wurtzite GaN in P63mc, Li on Ga's site next to Si on Ga's site, charge +1, spin 1, about C1 symmetry, nucleus: Ga with 4 N at 1.93 to 1.98 Å, 1.94 Å from the atom with the most spin | HSE06 (remark: the isotropic part lacks core polarization) | gallium-69 hyperfine parameter along the principal axis of weakest coupling -56.4 MHz | ⁶⁹Ga principal hyperfine coupling constant (second largest in magnitude) -58.8 MHz | largest-magnitude principal value of the ⁶⁹Ga hyperfine tensor -60.2 MHz